compound; symmetry; case; experiment; functional; result
Ge2N2O(010) surface; Cmc21, No. 36; 8.8-Å-thick slab; -; GGA-PBE; electron affinity 4.93 eV
Ni3Te2(010) surface; P21/m, No. 11; 5.6-Å-thick slab; -; GGA-PBEsol; "mean distance to the nearest neighbour 2.395 Å; distance between the film's outermost nuclei 4.309 Å; shortest distance between two atoms 2.316 Å"
ordered Sb2Se0.5Te2.5; C2/m, No. 12; -; -; DFT-LDA; lowest optical phonon at the zone centre (negative if imaginary) 39.98 cm⁻¹
ordered Hf0.5Zr0.5N(110) surface; P4/mmm, No. 123; 4.5-Å-thick slab; -; PW91; work function 2.78 eV
NbNO(110) surface; I41md, No. 109; 5.6-Å-thick slab; -; HSE06@PBE; electron affinity 3.80 eV
WMo2Si6(001) surface; C222, No. 21; 19.7-Å-thick slab; -; PET-OMat-S (machine-learned potential); surface energy 1.61 J/m2
lanthanum aluminate; Imma, No. 74; neutral O interstitial, 40 atoms per supercell; undoped LaAlO3 (perovskite): band gap = 5.6 eV (d-state bandgap); GGA-PBEsol; "calculated widest gap near the Fermi level 4.014 eV; calculated gap between filled and empty levels 4.014 eV"
FeCo4(001) surface; Immm, No. 71; 18.9-Å-thick slab; -; GGA-PBE; "density of states within about 0.2 eV of the Fermi level 1.036 states/eV per atom; spin polarisation near the Fermi level -68.91 %; largest spin moment on one atom 2.615 μB"